According to transition-state theory on rev-vdW-DF2//r2SCAN+rVV10 (no better than guessing on published processes), the initial uptake of MoO2Cl2 after the inhibitor (dimethylamino)trimethylsilane (100 Pa; a full layer wherever it stays) on chlorine-terminated silicon (100) (2×1, one chlorine per dimer atom) compared to amorphous HfO2 with 6.7 OH groups per square nanometer (precursor gas at 10 Pa) (remark: this method missed its lab check on sticking probabilities; first steps on ideal surfaces, not a film's selectivity; one patch of a glass that a learned potential made; the limits are for a further step that takes 1 s or no time; this approach missed its lab check on selectivity) has a lower limit of log10 of the uptake rate on Cl-terminated Si over that on HfO2 (250 °C) of -10.3 and a upper limit of log10 of the uptake rate on Cl-terminated Si over that on HfO2 (250 °C) of -3.4.